Calculated properties

a-SiO2 (4.1 OH/nm²), reaction O-[C4H12NSi]* + Ru(EtCp)2 → O-Ru(EtCp)* + [C4H12NSi]EtCp (Ru(EtCp)2 = bis(ethylcyclopentadienyl)ruthenium) at a full inhibitor layer of bis(dimethylamino)dimethylsilane (bound by SiMe2(NMe2)2 + H* → SiC4H12N* + C2H7N; 2.1 per nm²), less one molecule per cell,, 1.45 nm² supercell, gas pressure 10 Pa by transition-state theory on r2SCAN+rVV10 (remark: not checked against measurements; a higher saddle may lie on the way; an unconfirmed saddle; one patch of a glass that a learned potential made; the reference layer relaxed to a lower form; the slab has a lower form; with estimated vibrations) => log10 of the net rate per site in s⁻¹, ignoring competing reactions (150 °C) -40.4, log10 of the net rate per site in s⁻¹, ignoring competing reactions (250 °C) -33.4, log10 of the net rate per site in s⁻¹, ignoring competing reactions (350 °C) -28.5